DFT results

Task: estimate the HSEsol result for the (11-20) surface of Co3PtNi2 (P3m1) (3.8 Å film).
Answer: total magnetic moment per atom 1.39 Bohr magnetons per atom

Task: estimate the DFT-LDA result for a (10-10) slab of LaVN2 (P3_121) (11.2 Å film).
Answer: total magnetic moment per atom 0.00 Bohr magnetons per atom

Task: estimate the TASK result for FePt4 (I4/m).
Answer: total magnetic moment per atom 0.98 Bohr magnetons per atom

Task: estimate the DFT (PBEsol) result for a (001) thin film of WCr2 (about 13 Å thick, with V for the outermost Cr).
Answer: total magnetic moment per atom 0.33 Bohr magnetons per atom